Calculations on Cd substituting for Zn in Ba4AgZn (P4/mmm) (1 in 4) with HSE06 yield a substitution energy of -0.28 eV. Calculations on a Fe-for-Al substitution (Fe_Al) (site 2 of 5) in RuPtNi₃Al₅ (P4mm) (substitution level 1/20) with PBEsol yield a substitution energy of 1.54 eV. Calculations on Sc₄RhPd₂Ga(101̄0) (R3̄m) (thickness t = 4.0 Å) with r2SCAN yield a mean distance to the nearest neighbour of 2.594 Å, a distance between the film's outermost nuclei of 2.765 Å and a shortest distance between two atoms of 2.454 Å. Calculations on BaSr₄Au₂O₈ (I4/mmm) with HSE06 (remark: doubtful: two programs disagree under PBEsol) yield a density of 7.149 g/cm³.